Q: What does one-shot HSE06 on r²SCAN+rVV10 orbitals and geometries give for a free-standing (001) film of 6 cation layers cut from monoclinic (P21/c) Hf0.5Zr0.5O2 (Hf and Zr in alternate planes, 2×1 cell, bare, doped with 1 Ca for Hf and 1 O vacancy per 53 Å² cell, dopants in the second cation layer at the face with the lower vacuum level before doping) (remark: not checked against measurements)?
A: The ΔE$_{sol}$ per Ca, B1 CaO → m-HfO$_2$ is 0.478 eV per Ca.